With r2SCAN+rVV10, we obtain for Ga$_{5}$P$_{3}$Se$_{3}$ [Cc] a density of 4.64 g/cm³, an energy above competing phases of 3 meV/atom and a cohesive energy of 3.68 eV/atom.
With r2SCAN, we obtain for Ba$_{4}$Nb$_{2}$O$_{9}$ [P$\bar{6}$] a formation energy of -3.14 eV per atom.
With HSE06, we obtain for Na$_{2}$ZnO$_{2}$ [P2$_{1}$/c] a formation energy of -1.41 eV per atom. Experiment gives Na2ZnO2 (phase not stated) a formation enthalpy of -188 kcal/mol (298 K).
With r2SCAN, we obtain for Dy2Hg3 [P21/m] a formation energy of -0.51 eV per atom.
Calculations on A15 Nb$_{3}$Ga [Pm$\bar{3}$n] with r2SCAN, for the best-conducting or the mean polarisation (remark: above a zero of ε1 at 1.70 eV that is too damped to count) yield an energy of the lowest plasmon for the best-conducting or the mean polarisation of 19.50 eV.
With r2SCAN+rVV10, we obtain for BaBe$_{2}$P$_{2}$ [I4/mmm] a formation energy of -0.88 eV per atom.
With r2SCAN+rVV10, we obtain for Ba$_{2}$AsI [R$\bar{3}$m] a volume of 41.2 Å³ per atom.
Calculations on the (011) surface of Ca3Pd2Zn9 [Immm] with r2SCAN yield a surface energy of 0.93 J/m².
Calculations on Fe$_{7}$Ir [Im$\bar{3}$m] with r2SCAN+DMFT at 600 K with a fixed double counting yield a daylight transmittance of a metal's 10 nm film by DMFT of 17 %, a paramagnet's gap in DMFT's optics of 0.0 eV, a weight of the conductivity under 0.5 eV by DMFT, as a share of the bands' of 59 %, an absorption coefficient at 5000 nm by DMFT of 38.3 per μm, a reflectance at 5000 nm by DMFT of 88 % and a solar absorptance of a flat surface by DMFT of 28.3 %.
Calculations on ordered GaSb$_{0.5}$P$_{0.5}$ [I$\bar{4}$2d] with r2SCAN+rVV10 yield a formation energy of -0.33 eV per atom.
Calculations on AgTiF$_{6}$ [P$\bar{1}$] with HSE06 with independent particles, at long wavelengths yield a long-wave birefringence by independent particles on HSE06's bands of 0.080 and a long-wave refractive index by independent particles on HSE06's bands of 1.57.
With Boltzmann equation in r2SCAN, we obtain for MgAl$_{2}$SiN$_{4}$ [Pmn2$_{1}$] (temperature: 300) a mean lattice thermal conductivity in r2SCAN at 300 K of 101.38 W/(m K), a lattice thermal conductivity in its worst direction at 300 K by the Boltzmann equation in r2SCAN of 97.24 W/(m K), a ratio of the best direction's lattice thermal conductivity to the worst's at 300 K by the Boltzmann equation in r2SCAN of 1.08, a mean width of the phonons, as a share of their frequency, at 300 K by the Boltzmann equation in r2SCAN of 0.29 % and a share of the lattice thermal conductivity that is tunnelling between modes at 300 K by the Boltzmann equation in r2SCAN of 0.27 %.
Calculations on CrTiVS$_{4}$ [Cm] with r2SCAN yield a largest atomic moment of 2.61 μB, a magnetisation of 0.00 T and a lead of parallel spins over the best other order of -33 meV per magnetic atom.
With r2SCAN, we obtain for TiV$_{3}$ [P4/nmm] a formation energy of 0.01 eV per atom.
With r2SCANh, we obtain for CdGa$_{4}$As$_{4}$S [R3m] a calculated least direct gap of 1.38 eV, a calculated band gap with spin-orbit coupling of 1.27 eV, a density of 5.20 g/cm³ and an energy above competing phases of 9 meV/atom.
Calculations on B3 MgS with Slack's formula on r2SCAN's elastic constants yield a lattice thermal conductivity at 300 K by Slack's formula of 6.1 W/(m K).
Calculations on ZrS$_{2}$ [P$\bar{3}$m1] with r2SCAN+rVV10 yield a lattice thermal conductivity along a at 300 K by the Boltzmann equation in r2SCAN of 16.70 W/(m K), a lattice thermal conductivity along b at 300 K by the Boltzmann equation in r2SCAN of 16.70 W/(m K), a lattice thermal conductivity along c at 300 K by the Boltzmann equation in r2SCAN of 3.46 W/(m K), a free path beyond which half of the heat is carried at 300 K by the Boltzmann equation in r2SCAN of 77.8 nm, a mean lattice thermal conductivity with one isotope of each element at 300 K by the Boltzmann equation in r2SCAN of 12.46 W/(m K) and a share of the heat-carrying phonons' scattering that is by four-phonon collisions at 300 K by the Boltzmann equation in r2SCAN of 7.0 %. In the lab, it shows a thermal conductivity of 2.22 W/(m K).
Calculations on Li4V3OF11 [P1] with r2SCAN+U yield a magnetic moment of 0.00 μB per atom.
Calculations on SrAg$_{2}$SiSe$_{4}$ [I222] with r2SCAN+rVV10 yield a formation energy of -0.86 eV per atom.
Calculations on CrAu4 [I4/m] with r2SCAN yield a calculated band gap of 0.00 eV.
With G0W0@r2SCAN (with r2SCAN's spin-orbit coupling added), we obtain for BeGeSbP [Cc] a calculated least direct gap by G0W0 with spin-orbit coupling of 1.25 eV and a calculated excess of the least direct gap over the band gap by G0W0 with spin-orbit coupling of 0.40 eV.
With r2SCAN, we obtain for the (001) face of ZnSnAsP [I2$_{1}$2$_{1}$2$_{1}$] (alternative termination) (remark: may be polar) a surface energy of 0.96 J/m².
Calculations on LuWO$_{4}$ [P$\bar{1}$] with r2SCAN+U yield an electronic permittivity of 5.62, a lowest optical vibration of 91 cm⁻¹, a highest vibration at Γ, with the longitudinal shift of 839 cm⁻¹, a largest principal refractive index of 2.67 and a largest principal Born charge of W of 6.92 e.
Calculations on MgGeP2 [I-42d] with Boltzmann equation in r2SCAN yield a share of the lattice thermal conductivity that is tunnelling between modes at 300 K by the Boltzmann equation in r2SCAN of 0.93 %, a ratio of the best direction's lattice thermal conductivity to the worst's at 300 K by the Boltzmann equation in r2SCAN of 1.14, a lattice thermal conductivity in its worst direction at 300 K by the Boltzmann equation in r2SCAN of 22.56 W/(m K), a mean width of the phonons, as a share of their frequency, at 300 K by the Boltzmann equation in r2SCAN of 0.67 % and a mean lattice thermal conductivity in r2SCAN at 300 K of 23.6 W/(m K).
Calculations on the (10$\bar{1}$) face of Ta$_{6}$Nb$_{5}$ [C2/m] with r2SCAN+rVV10 yield a surface energy of 2.89 J/m².
With r2SCAN, we obtain for Cd$_{5}$In$_{2}$Te$_{8}$ [I$\bar{4}$m2] a formation energy of -0.53 eV per atom.
With revTPSS, we obtain for antiperovskite Co$_{3}$CuN a density of 8.35 g/cm³ and a states at Fermi level of 0.67 per eV per atom.
Calculations on chalcopyrite ZnSiP$_{2}$ [I$\bar{4}$2d] with r2SCANh yield a calculated least direct gap of 2.03 eV, a density of 3.41 g/cm³ and an energy above competing phases of -160 meV/atom. Measurements on it find a smallest direct gap of 2.96 eV (298 K) and a density of 3.39 g/cm³ (X-ray).
Calculations on Fe$_{4}$Ti$_{2}$O$_{9}$ [P1] with r2SCAN+U yield a shear modulus of 57 GPa and a Young's modulus of 156 GPa.
With the Boltzmann equation for a metal (on r2SCAN's electron-phonon coupling, with PBEsol's spin-orbit correction), we obtain for NbTe$_{3}$ [Cmcm] a mean free path of electrons at 300 K in r2SCAN, with any correction for spin-orbit coupling of 4.4 nm, a phonon-limited resistivity at 300 K in r2SCAN, with any correction for spin-orbit coupling of 67.06 μΩ cm, a resistivity at 300 K of a square wire 8 nm wide in r2SCAN, with any correction for spin-orbit coupling of 38.3 μΩ cm, a Drude lifetime of the electrons at 300 K in r2SCAN, with any correction for spin-orbit coupling of 9.1 fs, a ratio of the highest to the lowest resistivity by direction of 13.73 and a phonon-limited resistivity at 300 K along the best direction of 31.13 μΩ cm.
With r2SCAN with independent particles and HSE06's gap, where absorption reaches 1 per μm, we obtain for Ba3Hf2O7 [I4/mmm] (gap: HSE06, wavelength: 589, thickness: 500) (remark: by direct transitions alone, 0.15 eV above the indirect gap) a photon energy at which absorption reaches 1 per μm of 5.35 eV.
Calculations on β-BaZr(PO$_{4}$)$_{2}$ with r2SCAN yield a volume of 15.1 Å³ per atom.